Crystal & Symmetry & Case & Theory & Remark & E$_{form}$ [eV] \\
\hline
ordered HgS$_{0.125}$Te$_{0.875}$ & Fmm2, #42 & neutral vacant mercury site (site 1 of 4), 32-atom cell, from the pure elements & MACE-MPA-0 (machine-learned potential) & - & 0.63 \\
B1 Se1 Ta1 & R$\bar{3}$m, #166 & neutral tantalum self-interstitial, 24-atom cell, from the pure elements & HSE06+D3(BJ) & doubtful: it includes the strain energy of another functional's geometry & 3.44 \\